Computed values

## 4H-silicon carbide (space group P6₃mc, hexagonal), Bi-for-C substitution (BiC), 4H, C(h) site, q = +1
PBEsol (partly with r2SCAN force constants) + T-matrix results
remark: not checked against measurements; the defect's scattering is probably a little low; a weak resonance can come from the cell's size; from a small supercell, whose images affect the defect strongly
resonant frequency of phonon–defect scattering: 2.9 THz